(0001) face of beta-Si$_{3}$N$_{4}$ carrying 6.0 NH$_{2}$ sites and 6.0 NH sites per nm², band of the scissor of NH2 bonded to Hf and Si (3 modes per cell) at the reacting site after the step N-H* + HfCl4 → N-HfCl3* + HCl, cell area 1.5 nm² by rev-vdW-DF2 (remark: such values missed their lab check in r2SCAN+rVV10; the product may have lower forms) => intensity-weighted mean harmonic frequency 1518 cm⁻¹
amorphous Ga-Zn mixed oxide with a molar Ga-to-Zn ratio of 2:1, O atom (bonded to 3 Ga; to 4 Ga without the defect; 2.71 Å from the defect) at an O vacancy holding two H (charge 0; as two H on metals; the missing O was bonded to 2 Ga and 1 Zn; nearest metals Ga at 2.0 Å, Zn at 2.0 Å, Ga at 2.3 Å, Ga at 3.2 Å and Ga at 3.2 Å) by LAK on r2SCAN geometries (remark: such values missed their lab check; a learned potential made the glass) => ¹⁷O quadrupolar coupling constant C_Q 3.84 MHz
F-for-O substitution in amorphous In-Zn oxide with 2 In to every 1 Zn, at the oxygen site with four indium nearest neighbours at 2.07, 2.15, 2.23 and 2.52 Å prior to defect formation by HSE06 (relaxed in HSE06) (remark: a learned potential made the glass; not checked against measurements; one site in one model) => Fermi level, counted upwards from the conduction band minimum, at which the ion takes two electrons and parts into a neutral O vacancy and a distant ion (charge +1) 0.57 eV
bare GaAs(110), Si atom (in Cl3Si; bonded to 3 Cl, and to As of the surface) of the adsorbed product of the step Si2Cl6 → SiCl3* + SiCl3* (SiCl3 = trichlorosilyl), coverage 0.74 per nm² by r2SCAN+rVV10 (remark: the product may have lower forms) => d$_{min}$(Si–Cl) 2.03 Å, longest Si–Cl bond 2.07 Å, adsorbate–substrate bond distance d(Si–As) 2.33 Å, z coordinate relative to the highest non-hydrogen atom of the slab without adsorbate 1.6 Å
Ti2AlN in P63/mmc, B trapped at a vacancy of Ti by r2SCAN+rVV10 on rescaled r2SCAN geometries (remark: not checked against measurements) => log10 of the vacancy-to-host-atom ratio at which half of the boron is trapped at 100 °C -6.3, log10 of the vacancy-to-host-atom ratio at which half of the boron is trapped at 400 °C -4.2, log10 of the vacancy-to-host-atom ratio at which half of the boron is trapped at 800 °C -3.2
amorphous-phase As$_{2}$Se$_{3}$, one NH3 molecule, bottleneck of one cell, d(center–nearest atom) = 2.09 Å in the unperturbed host, guest–host d$_{min}$ = 2.48 Å for N···As by transition-state theory on r2SCAN+rVV10 (remark: not checked against measurements; a learned potential made the glass; may hold only below about 10^4 Pa; a lower path may be missing; uncertain by an order of magnitude or more; a real film may be far more permeable) => log10 of that cell's dilute-gas permeability in mol/(m s Pa) at 25 °C -18.8
hydroxylated anatase TiO$_{2}$(001) slab with 4.7 terminally bound OH per nm² of surface, surface Ti atom (bonded to 6 O; 1.6 Å below the adsorbate-free surface's top heavy atom) beside intact adsorbed HfCl4, adsorption density 0.78 nm⁻² by r2SCAN on r2SCAN+rVV10 geometries (remark: the real surface's full reconstruction is left out; less sure, as electrons probably drifted into a level that the hole pulls down) => final-state partial charge on Ti from Bader analysis, including the charge of the core hole 2.11 e
transition state of the gas-phase protolysis MgCp2 + HCOOH → Mg(HCOO)Cp + CpH, on the singlet potential energy surface by ωB97X-D3(BJ) => length of the breaking Mg–C bond 2.38 Å, order of the breaking magnesium-carbon bond from Mayer analysis 0.71, length of the breaking H–O bond 1.27 Å, order of the breaking hydrogen-oxygen bond from Mayer analysis 0.42, Mg-O distance (forming bond) 1.94 Å, Mayer bond index for the forming Mg-O bond 0.43
diffusion of the pair of substitutional Mn and a vacancy on Al sites along the Σ5 (310)[001] symmetric tilt grain boundary in CsCl-type IrAl by GGA-PBEsol (remark: not checked against measurements) => migration energy barrier in the [001] direction 1.13 eV
PbZrO3 in Pbam, B on O's site, on the 4f site with 2 Zr neighbours at a mean 2.05 Å by HSE06 hybrid DFT (remark: this charge state isn't settled) => closest boron–oxygen distance, charge state +5 1.37 Å, displacement of B from the lattice site in charge state +5 2.39 Å, closest boron–zirconium distance, charge state -3 2.32 Å, displacement of B from the lattice site in charge state -3 0.12 Å, closest boron–zirconium distance, charge state -5 2.35 Å, displacement of B from the lattice site in charge state -5 0.10 Å
o-HfO$_{2}$ in Pca2$_{1}$, Sr incorporated on the Hf sublattice, charge -1, spin 1/2, about C1 symmetry, nucleus: Hf with 7 O at 2.04 to 2.25 Å, 3.11 Å from the atom with the most spin by HSE06 hybrid DFT (remark: this charge is never the stable one; the electron may be partly the host's own) => site spin magnetisation (Voronoi-cell integration) -0.004 electrons, d-projected spin magnetization within the atom's PAW sphere -0.004 electrons
amorphous mixed oxide of indium, gallium and zinc in the atomic proportions 3:1:1, O atom (bonded to 4 In; 3.12 Å from the defect) at interstitial H (charge -1; as a hydroxyl; nearest metals Ga at 2.4 Å, In at 2.5 Å, In at 2.6 Å, Ga at 2.9 Å and In at 3.1 Å) by LAK on r2SCAN geometries (remark: such values missed their lab check; a learned potential made the glass; it may ionize in a larger cell; metals trap two of the electrons, and in HSE06 such forms are almost never as stable as charge +1; includes a lasting rearrangement of the glass; the sign means little, as η is near 1) => ¹⁷O quadrupolar coupling constant C_Q 1.16 MHz
hexagonal Re in P6$_{3}$/mmc, La diffusion by exchange with a vacancy, occupying the Re lattice site, associated with a missing Re atom by r2SCAN meta-GGA (remark: not checked against measurements) => activation energy for migration in three dimensions 2.66 eV, highest transition-state energy among the impurity hops, referenced to the ground-state impurity–vacancy complex 2.66 eV
α-quartz SiO2 in P3221, Mg on Si's site next to Mg on Si's site, charge -1, spin 1/2, about C1 symmetry, nucleus: Si with 4 O at 1.60 to 1.70 Å, 2.63 Å from the atom with the most spin by PBEsol on HSE06 geometries => site spin magnetisation (Voronoi-cell integration) 0.005 electrons
wurtzite AlN, Ga–Mg defect pair ($\mathrm{Ga_{Al}}$–$\mathrm{Mg_{Al}}$), charge 0, spin 1/2, about Cs symmetry, nucleus: Al with 4 N at 1.87 to 1.90 Å, 1.9 Å from the atom with the most spin, mean of 2 alike by DD-PBE0 on HSE06 geometries => ²⁷Al C$_{Q}$ 5.42 MHz, site spin magnetisation (Voronoi-cell integration) -0.004 electrons
tetragonal TiAl$_{3}$ in I4/mmm, Sc diffusion by exchange with a vacancy, occupying the Al lattice site, associated with a missing Al atom by r2SCAN meta-GGA (remark: not checked against measurements; the host rearranges differently round the pair and the lone vacancy; in the lowest pair an atom of Ti has filled the Al vacancy and left its own site empty) => solute–vacancy binding enthalpy at 0 K (positive when the pair is bound) 0.82 eV
[TeO(C$_{6}$H$_{4}$O$_{2}$)(OH)$_{3}$]⁻ = [TeO$_{2}$(C$_{6}$H$_{4}$O$_{2}$)(OH)$_{2}$]²⁻ + H⁺ (aqueous), ligand, in any protonation state: catecholate by LC-ωPBE-D3(BJ)/SMD//B3LYP-D4 with no outer waters and a literature proton hydration energy (remark: the same calculation in ωB97M-V/SMD missed its lab check; the method's mean absolute error on like measurements is 4.1 log units) => pKa (25 °C) 14.7
C-type Y$_{2}$O$_{3}$, Au incorporated on the Y sublattice, Wyckoff 24d, CN = 6 (O), d$_{avg}$ = 2.28 Å by r2SCAN meta-GGA => closest gold–oxygen distance, charge state -4 2.46 Å, displacement of Au from the lattice site in charge state -4 1.36 Å
diffusion of Sn along the Cu(111)–Ti(0001) coincidence boundary, surface cell ratio 4:3, misorientation 30°, Ti strain ε1 = -0.6%, ε2 = -0.6% by GGA-PBEsol (remark: the same calculation in r2SCAN missed its lab check; an idealized interface; may depend on the cell's width) => activation enthalpy of diffusion in the [$\bar{1}$01] direction, including any defect formation enthalpy 1.21 eV, activation enthalpy of diffusion in the [1$\bar{2}$1] direction, including any defect formation enthalpy 1.21 eV, activation energy in the easiest direction minus the bulk value -0.57 eV, Q$_{gb}$,min − Q$_{bulk}$ + E$_{seg}$ -0.84 eV
Al(acac)(CH$_{3}$)$_{2}$* → Al(CH$_{3}$)$_{2}$* + acac* on the Al-terminated Ni$_{2}$Al$_{3}$(10$\bar{1}$1) surface, acac: acetylacetonate by rev-vdW-DF2 (remark: DFT didn't follow the whole path) => Al-O separation at the saddle point for the dissociating bond 2.82 Å, transition-state imaginary-mode wavenumber with immobile slab atoms, sign dropped 27 cm⁻¹, q$_{Bader}$(ads) at the TS -1.99 e, ZPE correction to the forward barrier -0.06 eV
β-ZrF$_{4}$(100) bearing one additional ZrF$_{4}$ unit, ligand transfer F* + BCl3 → Cl* + BFCl2, which hands Cl to the added Zr atom (originally bonded to 6 F), 1.54 nm² surface cell by r2SCAN+rVV10 => length of the newly formed Cl-Zr bond in the product 2.35 Å
cubic diamond (C), substitutional Cd dopant, charge 0, spin 1, about C3v symmetry, nucleus: C with 3 C at 1.48 to 1.50 Å and 1 Cd at 1.92 Å, with the most spin, mean of 3 alike by PBEsol on HSE06 geometries => ¹³C isotropic hyperfine parameter a$_{iso}$ 14.1 MHz, dipolar part of the ¹³C hyperfine interaction, (A∥ − A$_{iso}$)/2 20.1 MHz, site spin magnetisation (Voronoi-cell integration) 0.331 electrons
α-Al2O3 in R-3c, F on O's site next to Hf on Al's site, charge +1, spin 1/2, about C1 symmetry, nucleus: F with 2 Al at 1.77 to 1.96 Å and 1 Hf at 2.10 Å, part of the defect, 2.1 Å from the atom with the most spin by PBEsol on HSE06 geometries => site spin magnetisation (Voronoi-cell integration) 0.103 electrons
process H2O2 + AlCl2(PH2)(H2O) → H2O + AlCl2(OPH2)(H2O) in the aqueous phase, undissociated species, c = 1 mol/L, pure H2O as implicit solvent only by r2SCAN-D4/SMD//B3LYP-D4 (remark: checked against only a few measurements) => ΔG at 25 °C -397.9 kJ/mol